DFT results

compound  system  method  remark  C_Q(⁴⁷Ti) [MHz]  Voronoi atomic spin population ρ [electrons]
anatase (TiO2)  N atom occupying an O lattice site (NO), charge 0, spin 1/2, about C2v symmetry, nucleus: Ti with 5 O at 1.92 to 2.00 Å and 1 N at 2.07 Å, 2.07 Å from the atom with the most spin  r²SCAN on HSE06 geometries  this charge is never the stable one  -6.65  0.005